| Compound | Method | Work of separation [J/m²] | Shortest distance across [Å] | Interface dipole [eV] |
|---|---|---|---|---|
| F-43m BeS(110) on Pna21 CdP2(010) | r²SCAN+rVV10 | 0.458 | 2.23 | 0.487 |